Relaxed structures from a DFT study of Sc on Pd's site at the 1/2⟨110⟩ edge dislocation in Pd (Fm-3m)

They can include metastable forms and reference structures, such as a clean host or a free molecule. Learned potentials proposed many of the starting structures, and made any amorphous part.

The defect in the dipole's cell (Pd743Sc), relaxed in PBEsol with the first 506 atoms held:
744
Lattice="42.7653 0 0 0.0709 26.8455 2.3746 0 0 9.4982" pbc="T T T"
Pd 19.952 1.072 0.744
Pd 17.099 1.223 0.717
Pd 42.672 1.163 0.729
Pd 2.759 1.301 0.702
Pd 5.615 1.403 0.681
Pd 8.49 1.445 0.675
Pd 11.375 1.429 0.677
Pd 14.242 1.353 0.69
Pd 28.56 7.422 0.691
Pd 31.296 7.415 0.692
Pd 34.032 7.45 0.688
Pd 25.825 7.469 0.686
Pd 36.768 7.527 0.678
Pd 23.094 7.56 0.677
Pd 17.703 7.836 0.699
Pd 2.09 7.926 0.721
Pd 39.826 1.018 0.753
Pd 15.075 7.994 0.783
Pd 4.701 8.055 0.832
Pd 12.482 8.064 0.921
Pd 9.889 8.043 1.013
Pd 7.291 8.064 0.969
Pd 1.243 3.424 1.444
Pd 15.761 3.484 1.424
Pd 4.111 3.552 1.403
Pd 7.01 3.616 1.367
Pd 9.948 3.619 1.358
Pd 12.875 3.589 1.381
Pd 38.33 3.146 1.502
Pd 21.464 3.19 1.493
Pd 18.623 3.336 1.463
Pd 41.16 3.28 1.475
Pd 27.237 9.691 1.487
Pd 29.941 9.666 1.484
Pd 32.646 9.678 1.485
Pd 35.349 9.732 1.488
Pd 24.538 9.759 1.493
Pd 38.043 9.832 1.492
Pd 21.853 9.876 1.502
Pd 19.187 10.027 1.525
Pd 40.721 9.968 1.505
Pd 0.616 10.122 1.538
Pd 16.535 10.191 1.566
Pd 3.267 10.27 1.586
Pd 5.924 10.349 1.65
Pd 13.882 10.313 1.624
Pd 40.577 16.795 1.613
Pd 0.483 16.94 1.633
Pd 19.348 16.853 1.617
Pd 16.674 16.993 1.633
Pd 3.171 17.056 1.639
Pd 5.872 17.128 1.643
Pd 11.281 17.143 1.644
Pd 13.982 17.092 1.639
Pd 8.577 17.154 1.645
Pd 11.226 10.348 1.686
Pd 8.577 10.352 1.699
Pd 8.475 5.786 1.98
Pd 11.438 5.781 2
Pd 14.426 5.729 2.107
Pd 5.493 5.775 2.059
Pd 39.642 5.413 2.242
Pd 20.17 5.457 2.229
Pd 42.453 5.544 2.21
Pd 17.334 5.599 2.187
Pd 2.546 5.68 2.16
Pd 25.754 5.236 2.28
Pd 28.529 5.183 2.29
Pd 31.3 5.176 2.292
Pd 34.073 5.216 2.284
Pd 22.97 5.331 2.259
Pd 36.852 5.298 2.267
Pd 36.66 12.037 2.307
Pd 23.247 12.076 2.317
Pd 20.579 12.222 2.337
Pd 39.332 12.167 2.324
Pd 41.996 12.32 2.348
Pd 4.317 26.004 2.342
Pd 12.827 26.043 2.337
Pd 7.152 26.075 2.332
Pd 9.99 26.089 2.332
Pd 17.918 12.384 2.362
Pd 1.894 12.47 2.375
Pd 15.253 12.525 2.39
Pd 4.564 12.58 2.404
Pd 7.238 12.622 2.434
Pd 9.909 12.623 2.443
Pd 12.581 12.602 2.422
Pd 4.473 19.346 2.444
Pd 15.414 19.299 2.449
Pd 7.209 19.397 2.438
Pd 9.945 19.406 2.438
Pd 12.681 19.374 2.441
Pd 41.402 25.748 2.385
Pd 18.509 25.806 2.376
Pd 1.48 25.888 2.362
Pd 15.665 25.943 2.352
Pd 41.786 19.131 2.461
Pd 18.136 19.185 2.457
Pd 1.74 19.254 2.455
Pd 9.933 1.444 3.05
Pd 21.734 7.62 3.048
Pd 38.132 7.58 3.047
Pd 40.849 7.706 3.042
Pd 18.526 1.148 3.105
Pd 41.248 1.09 3.115
Pd 1.333 1.235 3.09
Pd 15.671 1.293 3.078
Pd 4.186 1.359 3.065
Pd 7.05 1.432 3.051
Pd 12.811 1.399 3.056
Pd 27.192 7.44 3.064
Pd 29.928 7.414 3.066
Pd 32.664 7.428 3.065
Pd 24.458 7.51 3.056
Pd 35.4 7.484 3.058
Pd 0.767 7.849 3.065
Pd 19.036 7.759 3.056
Pd 16.382 7.917 3.107
Pd 3.401 8 3.143
Pd 13.777 8.047 3.224
Pd 40.634 14.519 3.158
Pd 19.286 14.579 3.166
Pd 0.533 14.671 3.181
Pd 16.62 14.729 3.186
Pd 3.207 14.797 3.197
Pd 13.942 14.833 3.203
Pd 5.89 14.87 3.212
Pd 8.575 14.893 3.223
Pd 11.259 14.882 3.219
Pd 3.027 21.535 3.233
Pd 16.91 21.475 3.249
Pd 5.805 21.612 3.218
Pd 8.577 21.646 3.212
Pd 11.348 21.633 3.215
Pd 14.124 21.575 3.226
Pd 5.997 8.076 3.279
Pd 0.238 21.423 3.258
Pd 8.589 8.047 3.383
Pd 11.187 8.053 3.356
Pd 8.476 3.621 3.733
Pd 11.417 3.611 3.74
Pd 17.194 3.412 3.819
Pd 42.581 3.352 3.835
Pd 2.674 3.493 3.799
Pd 14.322 3.546 3.776
Pd 5.555 3.595 3.758
Pd 22.878 3.124 3.88
Pd 36.921 3.086 3.888
Pd 39.743 3.211 3.863
Pd 20.046 3.261 3.853
Pd 25.887 9.719 3.865
Pd 28.589 9.673 3.86
Pd 31.293 9.667 3.858
Pd 33.998 9.699 3.861
Pd 23.193 9.812 3.871
Pd 36.698 9.776 3.864
Pd 20.518 9.949 3.886
Pd 39.384 9.897 3.871
Pd 42.053 10.044 3.894
Pd 17.86 10.109 3.918
Pd 1.941 10.2 3.935
Pd 4.595 10.321 3.991
Pd 12.553 10.34 4.032
Pd 15.209 10.262 3.968
Pd 18.014 16.927 4.001
Pd 41.91 16.87 4
Pd 1.825 17.003 4.012
Pd 15.33 17.049 4.011
Pd 4.52 17.098 4.015
Pd 7.224 17.146 4.019
Pd 12.632 17.124 4.016
Pd 9.929 17.153 4.02
Pd 18.42 23.614 4.015
Pd 41.49 23.557 4.024
Pd 1.553 23.69 3.998
Pd 15.594 23.741 3.99
Pd 4.367 23.796 3.978
Pd 12.782 23.831 3.973
Pd 7.174 23.86 3.968
Pd 9.977 23.872 3.967
Pd 9.901 10.349 4.076
Pd 7.252 10.355 4.055
Pd 6.989 5.788 4.382
Pd 9.954 5.783 4.352
Pd 12.933 5.767 4.423
Pd 4.006 5.738 4.491
Pd 15.892 5.67 4.529
Pd 24.363 5.279 4.645
Pd 21.572 5.391 4.62
Pd 38.245 5.352 4.63
Pd 18.758 5.527 4.585
Pd 41.043 5.477 4.601
Pd 1.108 5.613 4.563
Pd 27.142 5.204 4.661
Pd 29.914 5.174 4.666
Pd 32.686 5.19 4.664
Pd 35.461 5.252 4.652
Pd 21.912 12.145 4.7
Pd 37.998 12.097 4.69
Pd 40.665 12.242 4.71
Pd 19.249 12.303 4.723
Pd 0.562 12.397 4.736
Pd 42.824 25.82 4.747
Pd 17.086 25.878 4.738
Pd 2.899 25.951 4.726
Pd 5.735 26.046 4.71
Pd 14.246 25.999 4.718
Pd 8.571 26.089 4.706
Pd 11.409 26.073 4.708
Pd 3.228 12.533 4.763
Pd 16.587 12.46 4.75
Pd 5.901 12.609 4.794
Pd 8.574 12.625 4.817
Pd 11.244 12.617 4.81
Pd 13.917 12.572 4.78
Pd 0.378 19.195 4.834
Pd 16.778 19.246 4.829
Pd 3.105 19.305 4.824
Pd 14.048 19.342 4.819
Pd 5.841 19.377 4.815
Pd 8.577 19.406 4.812
Pd 11.313 19.395 4.813
Pd 19.934 25.73 4.764
Pd 39.978 25.675 4.771
Pd 5.615 1.403 5.43
Pd 8.49 1.445 5.424
Pd 11.375 1.429 5.426
Pd 14.242 1.353 5.44
Pd 28.56 7.422 5.44
Pd 31.296 7.415 5.441
Pd 34.032 7.45 5.437
Pd 25.825 7.469 5.435
Pd 36.768 7.527 5.427
Pd 23.094 7.56 5.426
Pd 39.493 7.641 5.417
Pd 20.381 7.686 5.423
Pd 17.703 7.836 5.448
Pd 42.196 7.776 5.423
Pd 39.826 1.018 5.502
Pd 19.952 1.072 5.493
Pd 17.099 1.223 5.466
Pd 42.672 1.163 5.478
Pd 2.759 1.301 5.452
Pd 2.09 7.926 5.47
Pd 15.075 7.994 5.532
Pd 39.303 14.441 5.519
Pd 20.617 14.498 5.528
Pd 41.965 14.597 5.545
Pd 4.701 8.055 5.581
Pd 1.869 14.739 5.564
Pd 17.954 14.658 5.551
Pd 4.548 14.841 5.579
Pd 15.282 14.788 5.569
Pd 7.233 14.886 5.593
Pd 9.917 14.891 5.597
Pd 12.601 14.864 5.586
Pd 18.308 21.413 5.638
Pd 41.603 21.359 5.647
Pd 1.634 21.482 5.619
Pd 15.515 21.529 5.611
Pd 4.417 21.579 5.599
Pd 7.191 21.635 5.588
Pd 9.963 21.645 5.587
Pd 12.735 21.609 5.594
Pd 7.291 8.064 5.718
Pd 12.482 8.064 5.67
Pd 9.889 8.043 5.763
Pd 7.01 3.616 6.116
Pd 9.948 3.619 6.107
Pd 12.875 3.589 6.13
Pd 21.464 3.19 6.242
Pd 18.623 3.336 6.212
Pd 41.16 3.28 6.225
Pd 1.243 3.424 6.193
Pd 15.761 3.484 6.173
Pd 4.111 3.552 6.153
Pd 27.237 9.691 6.236
Pd 29.941 9.666 6.233
Pd 32.646 9.678 6.234
Pd 35.349 9.732 6.237
Pd 24.538 9.759 6.242
Pd 38.043 9.832 6.241
Pd 38.33 3.146 6.251
Pd 21.853 9.876 6.251
Pd 19.187 10.027 6.274
Pd 40.721 9.968 6.254
Pd 0.616 10.122 6.287
Pd 16.535 10.191 6.316
Pd 3.267 10.27 6.336
Pd 5.771 23.834 6.346
Pd 8.575 23.873 6.341
Pd 11.379 23.858 6.343
Pd 5.924 10.349 6.399
Pd 11.226 10.348 6.435
Pd 13.882 10.313 6.373
Pd 8.577 10.352 6.448
Pd 40.577 16.795 6.362
Pd 0.483 16.94 6.382
Pd 19.348 16.853 6.366
Pd 16.674 16.993 6.382
Pd 3.171 17.056 6.388
Pd 5.872 17.128 6.392
Pd 11.281 17.143 6.393
Pd 13.982 17.092 6.388
Pd 8.577 17.154 6.395
Pd 0.141 23.626 6.385
Pd 2.961 23.748 6.362
Pd 17.005 23.681 6.376
Pd 14.187 23.792 6.355
Pd 8.475 5.786 6.729
Pd 11.438 5.781 6.749
Pd 5.493 5.775 6.808
Pd 17.334 5.599 6.937
Pd 2.546 5.68 6.909
Pd 14.426 5.729 6.856
Pd 25.754 5.236 7.029
Pd 28.529 5.183 7.039
Pd 31.3 5.176 7.041
Pd 34.073 5.216 7.034
Pd 22.97 5.331 7.008
Pd 36.852 5.298 7.016
Pd 39.642 5.413 6.991
Pd 20.17 5.457 6.978
Pd 42.453 5.544 6.959
Pd 36.66 12.037 7.057
Pd 23.247 12.076 7.066
Pd 20.579 12.222 7.086
Pd 39.332 12.167 7.073
Pd 41.996 12.32 7.097
Pd 17.918 12.384 7.111
Pd 1.894 12.47 7.124
Pd 15.253 12.525 7.139
Pd 41.402 25.748 7.134
Pd 18.509 25.806 7.125
Pd 1.48 25.888 7.111
Pd 15.665 25.943 7.102
Pd 4.317 26.004 7.091
Pd 12.827 26.043 7.086
Pd 7.152 26.075 7.082
Pd 9.99 26.089 7.081
Pd 4.564 12.58 7.153
Pd 7.238 12.622 7.183
Pd 9.909 12.623 7.192
Pd 12.581 12.602 7.171
Pd 41.786 19.131 7.21
Pd 18.136 19.185 7.206
Pd 1.74 19.254 7.204
Pd 4.473 19.346 7.193
Pd 15.414 19.299 7.198
Pd 7.209 19.397 7.187
Pd 9.945 19.406 7.187
Pd 12.681 19.374 7.19
Pd 1.333 1.235 7.839
Pd 15.671 1.293 7.827
Pd 4.186 1.359 7.814
Pd 7.05 1.432 7.799
Pd 9.933 1.444 7.799
Pd 12.811 1.399 7.805
Pd 27.192 7.44 7.813
Pd 29.928 7.414 7.815
Pd 32.664 7.428 7.814
Pd 24.458 7.51 7.805
Pd 35.4 7.484 7.807
Pd 21.734 7.62 7.797
Pd 38.132 7.58 7.796
Pd 40.849 7.706 7.791
Pd 0.767 7.849 7.814
Pd 19.036 7.759 7.804
Pd 18.526 1.148 7.854
Pd 41.248 1.09 7.864
Pd 16.382 7.917 7.856
Pd 3.401 8 7.892
Pd 40.634 14.519 7.907
Pd 19.286 14.579 7.915
Pd 0.533 14.671 7.93
Pd 16.62 14.729 7.935
Pd 3.207 14.797 7.946
Pd 13.777 8.047 7.973
Pd 5.997 8.076 8.028
Pd 13.942 14.833 7.953
Pd 5.89 14.87 7.961
Pd 8.575 14.893 7.972
Pd 11.259 14.883 7.968
Pd 0.238 21.423 8.007
Pd 3.027 21.535 7.982
Pd 16.91 21.475 7.998
Pd 5.805 21.612 7.967
Pd 8.577 21.646 7.961
Pd 11.348 21.633 7.964
Pd 14.124 21.575 7.975
Pd 8.589 8.047 8.132
Pd 11.187 8.053 8.105
Pd 2.674 3.493 8.548
Pd 14.322 3.546 8.525
Pd 5.555 3.595 8.507
Pd 8.476 3.621 8.482
Pd 11.417 3.611 8.489
Pd 22.878 3.124 8.629
Pd 36.921 3.086 8.637
Pd 39.743 3.211 8.612
Pd 20.046 3.261 8.602
Pd 17.194 3.412 8.568
Pd 42.581 3.352 8.584
Pd 25.887 9.719 8.614
Pd 28.589 9.673 8.609
Pd 31.293 9.667 8.607
Pd 33.998 9.699 8.61
Pd 23.193 9.812 8.62
Pd 36.698 9.776 8.613
Pd 20.518 9.949 8.635
Pd 39.384 9.897 8.62
Pd 42.053 10.044 8.642
Pd 17.86 10.109 8.667
Pd 1.941 10.2 8.684
Pd 4.595 10.321 8.74
Pd 15.209 10.262 8.717
Pd 18.014 16.927 8.75
Pd 41.91 16.87 8.749
Pd 1.553 23.69 8.748
Pd 15.594 23.741 8.739
Pd 4.367 23.796 8.727
Pd 12.782 23.831 8.722
Pd 7.174 23.86 8.717
Pd 9.977 23.872 8.716
Pd 9.901 10.349 8.825
Pd 12.553 10.34 8.781
Pd 7.252 10.355 8.804
Pd 1.825 17.003 8.761
Pd 15.33 17.049 8.76
Pd 4.52 17.098 8.764
Pd 7.224 17.146 8.768
Pd 12.632 17.124 8.765
Pd 9.929 17.153 8.769
Pd 18.42 23.614 8.764
Pd 41.49 23.557 8.773
Pd 6.989 5.788 9.131
Pd 9.954 5.783 9.101
Pd 4.006 5.738 9.24
Pd 12.933 5.767 9.172
Pd 18.758 5.527 9.334
Pd 1.108 5.613 9.312
Pd 15.892 5.67 9.278
Pd 27.142 5.204 9.41
Pd 29.914 5.174 9.415
Pd 32.686 5.19 9.413
Pd 24.363 5.279 9.394
Pd 35.461 5.252 9.401
Pd 21.572 5.391 9.368
Pd 38.245 5.352 9.379
Pd 41.043 5.477 9.35
Pd 21.912 12.145 9.449
Pd 37.998 12.097 9.438
Pd 40.665 12.242 9.459
Pd 19.249 12.303 9.472
Pd 0.562 12.397 9.485
Pd 3.228 12.533 9.512
Pd 16.587 12.46 9.499
Pd 5.901 12.609 9.543
Pd 13.917 12.572 9.529
Pd 19.934 25.73 9.513
Pd 39.978 25.675 9.52
Pd 42.824 25.82 9.496
Pd 17.086 25.878 9.487
Pd 2.899 25.951 9.474
Pd 5.735 26.046 9.459
Pd 14.246 25.999 9.467
Pd 8.571 26.089 9.455
Pd 11.409 26.073 9.457
Pd 8.574 12.625 9.566
Pd 11.244 12.617 9.559
Pd 0.378 19.195 9.583
Pd 16.778 19.246 9.578
Pd 3.105 19.305 9.573
Pd 14.048 19.342 9.568
Pd 5.841 19.377 9.564
Pd 8.577 19.406 9.561
Pd 11.313 19.395 9.562
Pd 39.493 7.641 10.166
Pd 20.381 7.686 10.172
Pd 42.196 7.776 10.172
Pd 39.303 14.441 10.268
Pd 20.617 14.498 10.277
Pd 41.965 14.597 10.294
Pd 1.869 14.739 10.313
Pd 17.954 14.658 10.3
Pd 4.548 14.841 10.328
Pd 15.282 14.788 10.318
Pd 7.233 14.886 10.342
Pd 9.917 14.891 10.346
Pd 12.601 14.864 10.335
Pd 4.417 21.579 10.348
Pd 7.191 21.635 10.337
Pd 9.963 21.645 10.336
Pd 12.735 21.609 10.343
Pd 18.308 21.413 10.386
Pd 41.603 21.359 10.396
Pd 1.634 21.482 10.368
Pd 15.515 21.529 10.36
Pd 0.141 23.626 11.134
Pd 2.961 23.748 11.111
Pd 17.005 23.681 11.125
Pd 5.771 23.834 11.095
Pd 14.187 23.792 11.104
Pd 8.575 23.873 11.09
Pd 11.379 23.858 11.092
Pd 28.474 0.743 0.792
Pd 31.316 0.734 0.793
Pd 25.632 0.819 0.789
Pd 34.157 0.792 0.792
Pd 22.797 0.928 0.768
Pd 36.987 0.886 0.775
Pd 29.904 2.946 1.534
Pd 27.1 2.983 1.53
Pd 32.707 2.967 1.533
Pd 35.515 3.037 1.523
Pd 24.288 3.068 1.517
Pd 24.654 16.542 1.533
Pd 27.31 16.466 1.47
Pd 32.613 16.456 1.458
Pd 35.27 16.507 1.522
Pd 37.922 16.64 1.574
Pd 22.004 16.692 1.583
Pd 28.664 18.762 2.143
Pd 31.274 18.765 2.13
Pd 33.862 18.739 2.247
Pd 28.609 11.932 2.287
Pd 31.293 11.927 2.284
Pd 25.925 11.976 2.301
Pd 33.979 11.955 2.294
Pd 26.077 18.759 2.272
Pd 36.46 18.839 2.376
Pd 23.476 18.886 2.391
Pd 20.829 19.043 2.446
Pd 39.099 18.989 2.443
Pd 27.065 25.427 2.449
Pd 24.215 25.515 2.426
Pd 35.701 25.476 2.431
Pd 38.554 25.603 2.408
Pd 21.36 25.655 2.402
Pd 29.956 25.372 2.454
Pd 32.851 25.408 2.452
Pd 38.406 0.949 3.139
Pd 21.375 0.998 3.132
Pd 27.284 14.208 3.083
Pd 29.957 14.19 3.065
Pd 32.63 14.196 3.077
Pd 35.304 14.249 3.104
Pd 24.612 14.281 3.113
Pd 21.947 14.418 3.14
Pd 37.972 14.368 3.131
Pd 29.895 0.73 3.162
Pd 27.058 0.769 3.165
Pd 32.732 0.75 3.167
Pd 35.569 0.831 3.16
Pd 24.218 0.866 3.155
Pd 22.542 21.206 3.319
Pd 37.357 21.159 3.331
Pd 19.709 21.346 3.279
Pd 40.199 21.292 3.289
Pd 25.444 21.081 3.387
Pd 34.437 21.053 3.408
Pd 28.447 21.032 3.513
Pd 31.437 21.028 3.523
Pd 28.639 16.46 3.822
Pd 31.285 16.458 3.815
Pd 31.305 2.948 3.909
Pd 25.696 3.018 3.899
Pd 28.503 2.957 3.908
Pd 34.109 2.995 3.904
Pd 25.983 16.495 3.878
Pd 33.941 16.473 3.865
Pd 23.33 16.614 3.935
Pd 36.596 16.568 3.925
Pd 39.248 16.718 3.97
Pd 20.679 16.774 3.977
Pd 21.262 23.468 4.046
Pd 27.007 23.223 4.117
Pd 29.947 23.19 4.142
Pd 32.893 23.206 4.124
Pd 24.124 23.325 4.08
Pd 35.781 23.285 4.089
Pd 38.646 23.416 4.054
Pd 29.969 18.778 4.478
Pd 27.375 18.748 4.572
Pd 32.565 18.744 4.551
Pd 27.266 11.948 4.667
Pd 29.951 11.923 4.658
Pd 32.636 11.935 4.662
Pd 24.584 12.019 4.683
Pd 35.321 11.989 4.675
Pd 24.785 18.816 4.713
Pd 35.153 18.779 4.692
Pd 37.77 18.915 4.792
Pd 22.162 18.967 4.801
Pd 19.488 19.116 4.83
Pd 40.437 19.061 4.831
Pd 28.511 25.381 4.82
Pd 31.402 25.372 4.82
Pd 34.274 25.43 4.819
Pd 25.642 25.459 4.815
Pd 37.128 25.537 4.796
Pd 22.787 25.583 4.789
Pd 28.621 14.191 5.447
Pd 31.293 14.186 5.443
Pd 28.478 0.738 5.541
Pd 31.312 0.729 5.542
Pd 25.642 0.809 5.534
Pd 34.146 0.781 5.538
Pd 22.799 0.928 5.518
Pd 36.985 0.885 5.524
Pd 25.947 14.236 5.472
Pd 33.967 14.214 5.464
Pd 23.278 14.344 5.501
Pd 36.639 14.302 5.492
Pd 23.984 21.14 5.727
Pd 35.906 21.099 5.743
Pd 38.782 21.225 5.682
Pd 21.123 21.277 5.672
Pd 26.902 21.042 5.823
Pd 32.975 21.027 5.843
Pd 29.943 21.027 5.895
Pd 27.31 16.466 6.221
Pd 29.963 16.458 6.182
Pd 32.613 16.455 6.21
Pd 29.904 2.945 6.284
Pd 27.101 2.98 6.278
Pd 32.706 2.964 6.282
Pd 35.513 3.035 6.271
Pd 24.29 3.066 6.265
Pd 24.655 16.544 6.282
Pd 35.27 16.51 6.271
Pd 37.922 16.641 6.323
Pd 22.005 16.693 6.332
Pd 37.216 23.348 6.447
Pd 22.69 23.396 6.438
Pd 19.838 23.542 6.404
Pd 40.071 23.487 6.413
Pd 28.469 23.19 6.503
Pd 31.426 23.183 6.506
Pd 34.343 23.238 6.49
Pd 25.56 23.267 6.481
Pd 28.67 18.751 6.879
Pd 31.269 18.754 6.867
Pd 28.608 11.93 7.036
Pd 31.293 11.924 7.033
Pd 25.924 11.975 7.049
Pd 33.979 11.955 7.043
Pd 33.857 18.74 6.999
Pd 26.083 18.76 7.023
Pd 36.455 18.841 7.125
Pd 23.481 18.888 7.141
Pd 20.831 19.043 7.195
Pd 39.097 18.989 7.192
Pd 27.082 25.407 7.195
Pd 29.956 25.372 7.185
Pd 32.833 25.387 7.197
Pd 24.215 25.515 7.178
Pd 35.701 25.477 7.183
Pd 38.554 25.604 7.158
Pd 21.36 25.656 7.151
Pd 27.283 14.204 7.832
Pd 29.957 14.186 7.815
Pd 32.631 14.192 7.825
Pd 29.895 0.726 7.918
Pd 27.058 0.769 7.913
Pd 32.731 0.751 7.915
Pd 35.566 0.829 7.906
Pd 24.221 0.864 7.901
Pd 38.405 0.949 7.888
Pd 21.376 0.998 7.88
Pd 35.305 14.249 7.853
Pd 24.611 14.281 7.861
Pd 21.946 14.418 7.889
Pd 37.972 14.368 7.88
Pd 19.709 21.346 8.027
Pd 40.199 21.292 8.036
Pd 22.545 21.207 8.069
Pd 37.354 21.159 8.081
Pd 28.446 21.02 8.238
Pd 31.435 21.016 8.249
Pd 25.457 21.079 8.16
Pd 34.424 21.051 8.181
Pd 25.696 3.02 8.647
Pd 25.982 16.494 8.627
Pd 28.637 16.457 8.57
Pd 31.288 16.453 8.564
Pd 33.941 16.472 8.614
Pd 31.305 2.949 8.658
Pd 28.503 2.957 8.656
Pd 34.109 2.996 8.652
Pd 23.329 16.613 8.683
Pd 36.597 16.568 8.673
Pd 39.248 16.717 8.719
Pd 20.678 16.774 8.725
Pd 24.126 23.324 8.834
Pd 35.779 23.284 8.843
Pd 38.647 23.415 8.803
Pd 21.261 23.468 8.795
Pd 27.026 23.213 8.873
Pd 29.947 23.177 8.884
Pd 32.873 23.196 8.88
Pd 29.968 18.784 9.222
Pd 27.376 18.747 9.324
Pd 32.562 18.743 9.302
Pd 27.266 11.947 9.417
Pd 29.951 11.925 9.407
Pd 32.636 11.934 9.412
Pd 24.584 12.018 9.432
Pd 35.321 11.988 9.424
Pd 35.155 18.776 9.443
Pd 24.783 18.812 9.465
Pd 37.772 18.914 9.541
Pd 22.159 18.966 9.549
Pd 37.127 25.536 9.545
Pd 22.788 25.582 9.538
Pd 19.487 19.115 9.578
Pd 40.438 19.06 9.579
Pd 28.518 25.378 9.574
Pd 31.395 25.369 9.575
Pd 34.267 25.425 9.564
Pd 25.649 25.454 9.56
Pd 25.946 14.233 10.221
Pd 28.622 14.196 10.195
Pd 31.293 14.19 10.192
Pd 33.968 14.212 10.213
Pd 23.278 14.343 10.25
Pd 36.639 14.301 10.241
Pd 38.789 21.225 10.43
Pd 21.116 21.277 10.42
Pd 23.974 21.137 10.473
Pd 35.917 21.097 10.489
Pd 26.955 21.041 10.583
Sc 29.943 21.019 10.646
Pd 32.923 21.026 10.601
Pd 29.962 16.47 10.93
Pd 34.333 23.234 11.23
Pd 25.57 23.264 11.222
Pd 37.218 23.346 11.195
Pd 22.688 23.394 11.186
Pd 19.836 23.543 11.154
Pd 40.072 23.487 11.162
Pd 28.486 23.19 11.259
Pd 31.41 23.184 11.263
